Simulation summary

We ran PBE+D3(BJ) on cristobalite-type BAsO4 (I-4) (+0.5% biaxial strain in the (001) plane) and found that its computed direct gap Eg,dir is 4.760 eV.
When WC-type MoP is calculated with r²SCAN, the 300 K lattice-scattering resistivity in the basal plane is 12.53 μΩ cm, the c-axis ρe-ph at 300 K is 9.096 μΩ cm, the electron-phonon interaction constant lambda is 0.278 and the electron MFP at 300 K is 10.64 nm.